DFT results

Task: estimate the r²SCAN+D3(BJ)-ATM result for monoclinic Sc2BiSbSe6 (space group Cm).
Answer: mixing enthalpy with respect to R3m ScBiSe3 and R3m ScSbSe3 -1.554 meV per atom